Computed values

1. barium hydroxide iodide (Ba(OH)I) (P2_13): r²SCAN magnetic moment 0.00 μB per atom